Simulation summary

| Formula | System | Method | Remark | Result |
|---|---|---|---|---|
| amorphous In-Zn oxide (In:Zn = 5:1) | O atom (bonded to 4 In; 3.04 Å from the defect) at an O vacancy holding two H (charge +2; as one H on metal and a hydroxyl; the missing O was bonded to 2 In and 1 Zn; nearest metals Zn at 1.8 Å, In at 2.2 Å, In at 2.5 Å, In at 3.4 Å and In at 3.4 Å) | DFT (r2SCAN) | such values missed their lab check; a learned potential made the glass | quadrupole coupling C_Q of ¹⁷O 2.06 MHz; field-gradient asymmetry η 0.75 |
| non-crystalline In-Ga oxide of metal composition In:Ga = 1:2 | O atom (bonded to 2 In and 1 Ga; 3.44 Å from the defect) at an O vacancy (charge 0; the missing O was bonded to 1 In and 2 Ga; nearest metals Ga at 1.5 Å, In at 1.9 Å, Ga at 2.4 Å, In at 3.2 Å and Ga at 3.6 Å) | HSE06 on r²SCAN geometries | such values missed their lab check; a learned potential made the glass | quadrupole coupling C_Q of ¹⁷O 5.46 MHz |
| amorphous In2O3 | O atom (bonded to 3 In; 3.37 Å from the defect) at an O vacancy (charge 0; the missing O was bonded to 4 In; nearest metals In at 1.7 Å, In at 2.2 Å, In at 2.3 Å, In at 2.6 Å and In at 3.8 Å) | DFT (r2SCAN) | such values missed their lab check; a learned potential made the glass; it may ionize in a larger cell; includes a lasting rearrangement of the glass | quadrupole coupling C_Q of ¹⁷O 4.29 MHz; field-gradient asymmetry η 0.35 |
| non-crystalline Ga-Zn oxide of metal composition Ga:Zn = 5:1 | O atom (bonded to 4 Ga; 3.60 Å from the defect) at two interstitial H from a split H2 (charge 0; as one H on metal and a hydroxyl; the metals nearest to either H are Ga at 1.6 Å, Ga at 2.4 Å, Ga at 2.5 Å, Zn at 2.8 Å and Ga at 3.0 Å) | HSE06 on r²SCAN geometries | such values missed their lab check; a learned potential made the glass | quadrupole coupling C_Q of ¹⁷O 3.52 MHz |
| amorphous In-Ga-Zn-O (In:Ga:Zn = 2:3:1) | O atom (bonded to 2 In and 1 Ga; 2.73 Å from the defect) at an O vacancy with one H 5.5 Å away (charge +1; as H on metal; the missing O was bonded to 1 In and 2 Ga; the metals nearest to the vacant site are Ga at 1.8 Å, Ga at 2.1 Å, In at 2.3 Å, Ga at 2.8 Å and Ga at 3.3 Å) | DFT (r2SCAN) | such values missed their lab check; a learned potential made the glass | quadrupole coupling C_Q of ¹⁷O 4.43 MHz; field-gradient asymmetry η 0.68 |
| non-crystalline Ga-Zn oxide of metal composition Ga:Zn = 1:1 | O atom (bonded to 2 Ga and 1 Zn at 1.82 to 1.96 Å), undefected host, quenched structure no. 3 | DFT (r2SCAN) | such values missed their lab check; a learned potential made the glass | quadrupole coupling C_Q of ¹⁷O 4.53 MHz; field-gradient asymmetry η 0.41 |
| amorphous In-Ga-Zn-O (In:Ga:Zn = 1:1:2) | O atom (bonded to 2 In and 2 Zn; 3.30 Å from the defect) at interstitial H (charge +1; as a hydroxyl; nearest metals Ga at 2.5 Å, In at 2.7 Å, Zn at 2.7 Å, Zn at 2.7 Å and Zn at 2.9 Å) | LAK on r²SCAN geometries | such values missed their lab check; a learned potential made the glass | quadrupole coupling C_Q of ¹⁷O -2.34 MHz |
| low-density non-crystalline InGaZnO4 (mass density 5.24 g/cm³) | O atom (bonded to 1 In, 1 Ga and 1 Zn; 2.56 Å from the defect) at an O vacancy with one H 3.1 Å away (charge -1; as H on metal; the missing O was bonded to 1 In, 2 Ga and 1 Zn; the metals nearest to the vacant site are Zn at 1.6 Å, In at 2.0 Å, Ga at 2.3 Å, In at 3.2 Å and Ga at 3.4 Å) | LAK on r²SCAN geometries | such values missed their lab check; a learned potential made the glass; it may ionize in a larger cell; metals trap two of the electrons, and in HSE06 such forms are almost never as stable as charge +1; the sign means little, as η is near 1 | quadrupole coupling C_Q of ¹⁷O -4.58 MHz |
| amorphous In-Ga-Zn-O (In:Ga:Zn = 10:1:1) | O atom (bonded to 1 In and 2 Ga at 1.82 to 2.10 Å), undefected host, quenched structure no. 6 | DFT (r2SCAN) | such values missed their lab check; a learned potential made the glass | quadrupole coupling C_Q of ¹⁷O 6.52 MHz; field-gradient asymmetry η 0.08 |
| amorphous In-Ga-Zn oxide (In:Ga:Zn = 1:4:1) | O atom (bonded to 1 In, 2 Ga and 1 Zn; 3.37 Å from the defect) at an O vacancy (charge +2; the missing O was bonded to 2 Ga and 1 Zn; nearest metals Ga at 2.0 Å, Ga at 2.3 Å, Ga at 2.6 Å, Zn at 2.7 Å and In at 3.4 Å) | HSE06 on r²SCAN geometries | such values missed their lab check; a learned potential made the glass; includes a lasting rearrangement of the glass | quadrupole coupling C_Q of ¹⁷O -2.24 MHz |
| non-crystalline Ga-Zn oxide of metal composition Ga:Zn = 1:2 | O atom (bonded to 1 Ga and 3 Zn at 1.88 to 2.42 Å), undefected host, quenched structure no. 7 | HSE06 on r²SCAN geometries | such values missed their lab check; a learned potential made the glass; the sign means little, as η is near 1 | quadrupole coupling C_Q of ¹⁷O 4.00 MHz |
| amorphous In-Ga-Zn-O (In:Ga:Zn = 2:1:2) | O atom (bonded to 3 In at 2.04 to 2.07 Å), undefected host, quenched structure no. 5 | DFT (r2SCAN) | such values missed their lab check; a learned potential made the glass | quadrupole coupling C_Q of ¹⁷O 4.54 MHz; field-gradient asymmetry η 0.35 |